Simulation summary

Q: What does r2SCAN give for La₂Rh₅B₄ (Fmmm, no. 69)?
A: The plasma energy is 2.7 eV, the root mean square Fermi speed is 0.34 ×10⁶ m/s, the states of both spins at Fermi level is 0.35 per eV per atom, the electron phonon coupling lambda is 0.35, the transport electron phonon coupling is 0.34 and the phonon energy below which half of the transport coupling lies is 16 meV.

Q: What does r2SCAN give for CdSiN₂ (I4̄2d, no. 122)?
A: The electronic permittivity is 5.35, the ionic permittivity is 5.67, the refractive index is 2.31, the birefringence is 0.063, the reflectance below the gap is 0.157 and the electronic polarisability is 6.65 Å³ per formula unit.

Task: estimate the r2SCAN result for Pb₃TiO₅ (P2₁, no. 4).
Answer: largest Pockels coefficient 3.16 pm/V, largest n3r 35.2 pm/V and largest n3r over the permittivity along the field 2.11 pm/V

Q: What does r2SCAN give for InAl3N4 (Cm) (remark: signs depend on the cell's orientation)?
A: The piezoelectric stress coefficient (e31) is 0.68 C/m², the piezoelectric stress coefficient (e32) is -0.42 C/m², the piezoelectric stress coefficient (e33) is -0.08 C/m² and the piezoelectric stress coefficient (e35) is 0.03 C/m².